Computed values

Crystal; Symmetry; Theory; Result
triclinic TiNi₂O₅; P1̄, #2; r2SCAN+U; magnetization M 0.00 μ_B/atom
orthorhombic Co₃ZrGe₃; Pnma, #62; DFT-r2SCAN; magnetization M 0.00 μ_B/atom
orthorhombic WAsBr; Pnma, #62; DFT-PBEsol; magnetization M 0.00 μ_B/atom
monoclinic Y₃GeTaCl₅; P2₁/m, #11; r2SCAN+rVV10; atomic volume 23.1 Å³/atom